First-principles data

formula & space group & functional & result \\
\hline
HfTi3Ru2 & P4/mmm & r2SCAN & field gradient Vzz (Hf) 4.56 ×10²¹ V/m²; field gradient's asymmetry (Hf) 0.00; quadrupole coupling size (Hf) 372 MHz; highest NQR line (Hf) 79.6 MHz \\
Al$_{4}$GaNi$_{5}$ & No. 123 & r2SCAN & field gradient Vzz (Ga) -1.22 ×10²¹ V/m²; field gradient's asymmetry (Ga) 0.00; quadrupole coupling size (Ga) 5.04 MHz; highest NQR line (Ga) 2.52 MHz \\